Calculations on AlB₄N₃As₂ (space group #8) (pressurized to 1 GPa) with r2SCAN+D3(BJ) yield a cell length a of 7.965 Å, a unit-cell edge length b of 6.789 Å, a cell length c of 5.014 Å, a density ρ of 3.376 g/cm³, a mean nearest-neighbour (NN) spacing of 1.587 Å and a shortest B–neighbor distance in the first coordination shell of 1.413 Å.